Relaxed structures from a DFT study of an O vacancy near the interface of amorphous SiO2 on β-Ga2O3(010)

They can include metastable forms and reference structures, such as a clean host or a free molecule. Learned potentials proposed many of the starting structures, and made any amorphous part.

A periodic cell (Ga128O351Si80, charge +1, net moment 1 μB), relaxed in HSE06:
559
Lattice="9.5114 11.2917 0 -14.9839 11.2917 0 0 0 24.9266" pbc="T T T"
O -1.519 14.397 0.144
O 1.22 3.126 0.151
O -3.518 5.149 0.325
O -6.239 16.425 0.346
Ga -2.436 6.72 0.358
O -2.313 2.746 0.463
Ga -5.525 5.132 0.511
O -4.615 10.508 0.533
O 7.634 10.508 0.539
O -5.055 14.025 0.459
Ga -8.254 16.41 0.519
Ga -5.2 18.025 0.475
Ga 0.215 4.551 0.617
Ga -2.521 15.831 0.598
O -3.81 8.08 0.731
Ga -10.888 12.207 0.683
Ga 1.384 12.191 0.678
O -7.649 7.041 0.783
O 4.612 7.045 0.78
O -8.265 9.607 0.804
O 4.009 9.623 0.808
O 3.382 12.641 0.826
O -8.88 12.652 0.816
O -9.726 15.484 0.759
O 2.537 15.472 0.79
O -6.57 19.368 0.784
O 1.145 6.106 0.875
O 0.549 8.798 0.937
O -1.607 17.381 0.919
Ga -6.683 10.382 0.974
Ga 5.593 10.391 0.992
Ga -14.415 11.243 1.041
Ga -2.151 11.249 1.008
O -0.504 11.964 1.038
O -2.198 20.068 0.978
O -12.775 11.97 1.053
Ga 2.903 6.409 1.208
Ga 0.152 17.704 1.229
O -1.48 6.82 1.942
O -4.244 18.105 2.06
O -0.703 4.136 2.217
Ga 0.432 7.468 2.158
Ga -9.35 9.547 2.225
Ga 2.918 9.55 2.223
O -2.226 9.812 2.172
O -3.459 15.427 2.195
Ga -2.325 18.742 2.217
O -4.972 21.095 2.21
O -5.32 5.917 2.269
O -5.905 8.948 2.344
O -2.714 12.491 2.326
Ga -10.52 15.121 2.278
Ga 1.743 15.129 2.314
O -8.056 17.196 2.278
O 0.008 1.192 2.358
Ga -2.48 3.397 2.408
Ga -6.586 7.23 2.396
Ga 5.669 7.223 2.395
O 6.35 8.944 2.375
Ga -3.973 9.099 2.442
O -10.463 10.957 2.375
O 1.803 10.963 2.357
Ga -7.901 12.837 2.398
Ga 4.364 12.832 2.403
O -11.204 13.423 2.379
O 1.061 13.427 2.393
O -7.147 14.522 2.393
O 5.117 14.512 2.394
Ga -5.236 14.699 2.403
O 3.177 5.142 2.501
O -9.81 7.714 2.519
O 2.449 7.721 2.489
O -6.634 11.494 2.489
O 5.635 11.496 2.512
Ga -13.09 13.056 2.525
Ga -0.834 13.079 2.479
O 0.453 16.439 2.521
Ga -6.705 20.37 2.5
Ga -2.373 6.578 3.555
Ga -4.983 4.598 3.727
O -2.999 4.841 3.7
O 0.068 8.531 3.724
Ga -1.065 9.956 3.674
Ga -5.097 17.86 3.717
Ga -3.817 21.223 3.724
Ga -0.998 0.885 3.831
Ga 0.296 4.307 3.785
O 0.902 6.057 3.834
O -3.627 7.901 3.806
O -8.282 9.641 3.831
O 3.972 9.649 3.839
O -4.414 10.451 3.847
Ga -3.738 12.195 3.79
O -4.956 13.559 3.842
Ga -2.461 15.598 3.76
Ga -7.745 15.875 3.757
O -5.741 16.118 3.754
O -2.706 19.782 3.795
O -2.202 2.267 3.862
O 1.537 2.966 3.907
O -7.499 6.942 3.938
O 4.737 6.943 3.926
Ga -6.465 10.227 3.918
Ga 5.794 10.22 3.941
O 7.832 10.437 3.893
O -12.705 11.681 3.926
O -0.439 11.709 3.902
Ga -10.676 11.964 3.907
Ga 1.581 11.986 3.883
O -8.867 12.611 3.927
O 3.395 12.611 3.932
O -1.195 14.279 3.858
O -9.566 15.292 3.866
O 2.715 15.296 3.897
O -1.851 17.342 3.87
O -6.372 19.177 3.87
Ga 2.888 6.331 3.999
Ga 0.154 17.623 4.018
O -1.411 6.734 5.119
O -0.679 4.052 5.332
O -5.192 5.71 5.344
Ga 0.399 7.379 5.27
Ga -3.883 9.13 5.34
O -2.034 9.718 5.261
O -2.77 12.398 5.349
O -3.44 15.344 5.303
O -4.19 18.011 5.318
O -4.787 20.986 5.314
O -0.038 1.082 5.394
Ga -2.492 3.413 5.387
Ga -6.432 7.062 5.435
Ga 5.782 7.052 5.438
O -9.873 7.619 5.431
O 2.362 7.636 5.406
O -5.879 8.85 5.356
O 6.358 8.837 5.394
Ga -9.25 9.385 5.357
Ga 2.995 9.4 5.359
O -10.493 10.728 5.416
O 1.755 10.753 5.403
O -6.644 11.368 5.433
Ga -7.856 12.743 5.443
Ga 4.412 12.734 5.442
Ga -13.185 12.981 5.422
Ga -0.936 13.019 5.353
O -11.219 13.265 5.386
O 1.055 13.298 5.404
O -7.228 14.487 5.362
O 5.061 14.471 5.371
Ga -5.272 14.741 5.362
Ga -10.598 15.029 5.371
Ga 1.714 15.054 5.433
O -7.977 16.988 5.362
Ga -2.358 18.631 5.358
Ga -6.622 20.382 5.402
O 3.161 5.115 5.455
O 5.615 11.355 5.465
O 0.468 16.411 5.471
Ga -2.428 6.536 6.587
Ga -4.953 4.471 6.826
O -3 4.752 6.794
O -3.642 7.913 6.8
O 0.094 8.447 6.844
Ga -1.046 9.879 6.813
O -4.398 10.424 6.84
O -5.021 13.508 6.829
O -1.189 14.18 6.838
Ga -2.422 15.534 6.817
O -5.782 16.026 6.843
Ga -1.016 0.837 6.92
O -2.244 2.193 6.863
O 1.554 2.827 6.931
Ga 0.349 4.198 6.852
O 0.906 5.968 6.901
O -8.248 9.52 6.902
O 3.962 9.559 6.925
Ga -6.424 10.144 6.887
Ga 5.82 10.115 6.919
O 7.85 10.384 6.913
O -12.683 11.607 6.921
O -0.434 11.654 6.893
Ga 1.542 11.91 6.924
Ga -3.778 12.179 6.86
O -8.9 12.473 6.932
O 3.363 12.507 6.938
O -9.616 15.184 6.924
Ga -7.771 15.76 6.869
O -1.819 17.279 6.909
Ga -5.186 17.788 6.856
O -6.407 19.16 6.863
O -2.614 19.742 6.916
Ga -3.792 21.137 6.864
Ga 2.915 6.27 6.981
O -7.388 6.816 6.986
O 4.78 6.862 6.964
Ga -10.711 11.86 6.958
O 2.711 15.244 6.996
Ga 0.21 17.563 6.982
O -1.587 6.625 8.225
Ga -3.899 9.176 8.325
O -2.051 9.662 8.348
Ga -0.952 12.976 8.291
O -7.285 14.362 8.348
Ga -5.275 14.632 8.334
O -3.428 15.256 8.322
Ga -2.446 3.274 8.388
O -0.664 3.959 8.363
O -4.925 5.774 8.435
Ga 0.311 7.196 8.359
O -9.846 7.567 8.425
O 2.346 7.574 8.411
O -5.871 8.822 8.382
O 6.339 8.808 8.415
O -6.681 11.326 8.397
O 5.581 11.312 8.433
O -2.757 12.313 8.385
Ga -13.169 12.877 8.437
O 5.035 14.361 8.352
O -4.229 17.914 8.434
Ga -2.365 18.519 8.439
Ga -6.635 20.351 8.366
O -4.793 20.898 8.402
O -0.014 0.984 8.456
O 3.204 5.08 8.487
Ga -6.359 7.026 8.508
Ga 5.804 7.01 8.501
Ga -9.214 9.324 8.462
Ga 2.941 9.336 8.452
O -10.454 10.672 8.507
O 1.729 10.727 8.483
Ga -7.954 12.637 8.492
Ga 4.326 12.632 8.487
O -11.205 13.197 8.452
O 1.035 13.27 8.466
Ga -10.589 14.973 8.485
O 0.45 16.36 8.467
O -8.01 16.892 8.453
Ga 1.718 15.043 8.59
Ga -3.12 6.266 9.175
O -5.742 15.867 9.744
O -2.952 4.571 9.804
O -3.691 7.858 9.773
Ga -6.359 10.157 9.848
O -4.441 10.426 9.775
O -1.284 14.056 9.806
Ga -2.441 15.469 9.834
O -6.476 19.065 9.795
O -2.177 2.047 9.867
O 1.521 2.813 9.893
Ga -4.872 4.186 9.94
Ga 0.323 4.187 9.883
O 0.927 5.91 9.911
O -0.071 8.248 9.9
Ga -1.109 9.717 9.92
Ga 5.794 10.112 9.874
O 7.813 10.332 9.93
O -12.673 11.462 9.936
Ga -3.74 12.089 9.931
O -4.92 13.437 9.861
Ga -7.713 15.634 9.92
O -1.8 17.178 9.921
Ga -5.288 17.657 9.924
Ga -3.78 21.004 9.945
Ga -0.946 0.72 10.021
Ga 2.903 6.273 9.99
O -7.37 6.85 10.004
O 4.77 6.979 10.004
O -8.184 9.537 9.979
O 3.923 9.624 9.98
O -0.472 11.478 9.978
Ga -10.774 11.855 10.042
Ga 1.461 11.952 9.985
O 3.284 12.485 10.012
O -9.547 15.092 10.038
O 2.819 15.425 10.027
Ga 0.204 17.565 9.96
O -2.771 19.507 10.02
O -8.915 12.365 10.052
O -9.799 7.54 11.303
O 2.368 7.589 11.331
Ga -0.964 12.935 11.264
O 5.102 14.275 11.289
O -7.149 14.397 11.256
Ga -5.264 14.571 11.321
O 0.805 16.331 11.335
Ga -6.823 20.074 11.316
Ga -2.552 3.077 11.377
O -0.669 3.776 11.378
O 3.643 5.179 11.447
Ga -6.908 5.719 11.386
Ga -3.953 8.552 11.444
O -2.374 9.638 11.374
O -11.294 13.179 11.381
O 0.88 13.175 11.394
O -3.364 15.129 11.419
O -5.043 20.872 11.4
O -4.948 5.589 11.462
Ga 0.536 7.319 11.496
O 6.284 9.081 11.525
O -6.712 11.343 11.477
O 5.434 11.361 11.488
O -7.924 17.018 11.482
O 0.098 0.82 11.606
Ga 5.258 6.312 11.624
Ga -9.105 9.186 11.568
Ga 3.049 9.256 11.587
O -2.703 12.158 11.582
Ga 4.213 12.737 11.598
Ga -7.895 12.772 11.557
Ga -13.182 13.259 11.562
Ga -10.608 14.828 11.58
Ga -2.082 18.442 11.623
O -5.686 9.116 11.653
O -5.25 17.297 11.732
O -10.571 10.359 11.792
O 1.627 10.473 11.799
Ga 0.734 14.797 12.209
O -2.461 4.994 12.452
O -0.135 8.672 12.538
Si -2.284 10.826 12.483
O -1.072 14.453 12.533
Si -6.656 17.505 12.527
Si -4.928 22.079 12.492
Si -6.569 10.128 12.603
Si 5.582 10.138 12.595
Si -0.824 4.714 12.727
Si -3.869 5.842 12.701
O 0.082 5.979 12.654
O -3.547 7.396 12.749
O -2.104 16.97 12.748
O -2.724 19.764 12.697
Si -2.411 15.426 12.766
O -6.845 19.057 12.826
O -2.434 2.133 12.923
O -7.984 9.501 12.94
Si 0.513 10.052 12.944
O -12.897 11.023 12.89
O -0.742 11.177 12.862
O -5.171 13.688 12.92
O 4.149 9.576 12.986
Si -11.656 9.921 12.975
O 3.153 12.787 13.027
O -9.012 12.927 12.95
O -7.123 6.245 13.139
O 4.981 6.622 13.361
O -10.085 15.219 13.515
O -3.244 10.439 13.683
O 1.922 15.035 13.726
O -5.894 21.752 13.71
O 6.49 10.637 13.803
O -6.634 16.588 13.844
O -5.829 10.71 13.885
O -0.625 3.697 13.978
O -4.344 5.238 14.1
O -3.069 14.755 14.068
Si -9.176 13.921 14.173
Si -1.775 2.557 14.314
Si 4.558 5.432 14.332
Si 2.912 13.728 14.264
Si -4.428 13.9 14.319
Si 1.85 16.674 14.351
O -11.113 9.948 14.495
O 1.014 9.964 14.473
Si -4.454 10.903 14.693
Si 7.839 10.896 14.656
O -7.781 14.434 14.729
O 3.013 5.433 14.832
O 0.291 16.785 14.808
O 4.25 14.282 14.906
O -1.386 1.154 15.047
O -4.166 12.448 15.03
Si -6.671 15.549 15.078
Si -4.152 4.103 15.234
O -2.747 3.366 15.316
O -5.288 14.795 15.341
O 2.078 13.028 15.42
O -10.039 13.29 15.355
O 1.294 7.463 15.545
O -6.703 5.461 15.615
O -9.41 16.682 15.565
O -1.434 18.747 15.582
Si -10.976 9.074 15.845
Si 1.232 9.083 15.815
O -4.546 9.894 15.937
O 7.695 9.945 15.937
Si 2.321 6.287 16.048
Si -0.417 17.567 16.066
O 2.649 9.531 16.436
O -7.935 18.71 16.407
O -5.1 7.36 16.517
O -7.06 9.105 16.487
O 5.17 9.229 16.522
O -9.569 9.501 16.507
O -7.034 16.29 16.455
O -4.418 4.825 16.641
O 3.584 7.084 16.694
Si -8.351 17.19 16.678
Si -5.643 5.871 16.769
O -8.674 7.035 16.756
Si -5.496 8.898 16.794
Si 6.735 8.949 16.773
O -12.107 9.451 16.938
O 0.124 9.452 16.936
Si -10.403 13.391 16.916
O -11.901 12.815 17.036
Si 1.813 13.276 16.986
O 1.6 5.262 17.099
Si 3.803 8.64 17.116
O 0.313 12.73 17.135
O -1.133 16.519 17.1
Si -8.423 8.585 17.158
O 1.904 14.843 17.411
O -10.354 14.929 17.418
O -9.404 12.55 17.875
O 2.852 12.482 17.936
O -6.283 5.645 18.235
O -8.915 16.934 18.175
O 0.812 1.868 18.328
O 6.937 9.131 18.345
O -1.717 2.138 18.406
O -5.383 9.165 18.359
O -1.96 13.15 18.353
O -4.479 13.439 18.402
Si -0.053 9.636 18.54
Si -12.259 9.663 18.54
O -3.519 10.968 18.476
O 8.781 10.967 18.469
Si -0.456 12.633 18.539
Si -12.645 12.687 18.46
O -7.018 13.307 18.519
O 5.245 13.307 18.54
Si 1.084 5.456 18.648
Si -1.66 16.725 18.649
O 3.687 8.635 18.733
Si 2.457 15.614 18.749
Si -9.747 15.668 18.738
O -3.27 16.666 18.75
O -0.525 5.383 18.771
O -8.522 8.587 18.777
Si -0.513 1.211 18.933
O -12.671 11.161 18.927
Si -3.293 12.502 18.941
O 1.612 6.938 18.957
O -1.206 8.601 18.96
O -0.529 11.103 18.983
O -1.117 18.201 18.97
O -3.915 19.959 19.012
Si -8.498 13.061 19.122
Si 3.773 13.04 19.152
Si -5.743 13.965 19.25
Si -2.978 2.665 19.259
O -2.836 4.263 19.399
O -10.907 9.407 19.385
O 1.302 9.417 19.392
Si -4.459 9.978 19.365
Si 7.832 9.977 19.351
O -5.598 15.563 19.385
O -11.868 13.619 19.519
Si -9.876 8.184 19.587
Si 2.361 8.212 19.571
O 0.325 13.56 19.594
O 3.313 14.535 19.591
O -8.92 14.563 19.576
O 1.599 4.417 19.786
O -1.177 15.676 19.797
O -10.904 16.115 19.761
O 1.292 16.052 19.758
Si -1.676 5.265 19.905
Si -4.427 16.56 19.879
O -5.149 17.965 20.111
O -2.416 6.658 20.157
Si -2.148 8.229 20.201
O -3.58 8.925 20.175
Si -4.861 19.53 20.228
O -6.279 20.255 20.218
Si 2.981 3.744 20.303
Si 0.194 15 20.335
O -5.356 10.812 20.41
O 6.917 10.826 20.371
O -8.606 12.036 20.357
O 3.688 12.023 20.391
O -0.576 1.16 20.567
O -3.352 12.451 20.573
O -5.751 13.386 20.762
O 6.534 13.385 20.774
O -9.583 7.838 21.119
O 2.695 7.856 21.092
Si -4.835 12.133 21.216
Si 7.45 12.124 21.206
O -0.977 4.876 21.331
O -3.735 16.164 21.307
O -1.454 8.723 21.571
O -4.175 19.93 21.633
Si -9.254 11.697 21.809
Si 3.015 11.692 21.831
O -10.771 12.231 21.837
O 1.502 12.239 21.844
O -11.793 14.693 21.869
O 0.43 14.69 21.903
O -9.034 10.131 22.131
O 3.239 10.127 22.147
Si -9.385 8.606 22.518
Si 2.883 8.599 22.506
O 7.368 11.868 22.748
Si -1.146 4.246 22.789
O -4.911 11.898 22.759
Si -11.569 13.307 22.773
Si 0.689 13.297 22.789
O -2.96 14.191 22.843
Si -3.869 15.521 22.764
O -0.247 2.913 22.887
O -8.445 12.52 22.942
O -2.72 3.841 22.959
O 3.82 12.517 22.96
O -13.089 12.747 22.991
O -0.825 12.718 23.001
O -5.444 15.12 22.955
Si -1.89 8.765 23.108
O -8.157 7.777 23.229
O 4.1 7.761 23.226
Si -4.611 20.019 23.169
O -3.426 9.357 23.337
O 1.538 8.449 23.39
O -10.713 8.452 23.426
O -6.15 20.609 23.37
O -1.948 7.283 23.688
O -4.649 18.567 23.817
Si 0.764 2.132 23.879
O -0.851 9.699 23.914
Si -1.97 13.412 23.857
O -3.586 20.992 23.945
O -5.885 6.283 24.031
O -8.6 17.569 24.038
O -3.589 16.311 24.15
O -0.894 5.042 24.189
Si 5.309 7.441 24.215
Si -6.954 7.451 24.219
O -10.923 13.506 24.208
O 1.339 13.505 24.22
O -6.014 8.822 24.297
O 6.242 8.814 24.301
Si 0.718 9.447 24.419
O 1.544 10.791 24.439
Si -7.978 12.868 24.404
Si 4.284 12.868 24.418
O -7.483 14.439 24.387
O 4.762 14.44 24.396
Si -5.975 15.024 24.45
O -0.153 0.912 24.545
Si -3.245 3.737 24.456
Si -11.535 9.44 24.463
O -10.71 10.785 24.48
O -2.892 12.196 24.521
Ga -4.791 12.258 24.488
Ga 7.468 12.258 24.474
Si -4.43 9.122 24.551
Si -7.165 20.403 24.578
O -6.659 11.946 24.769
O 5.61 11.958 24.782
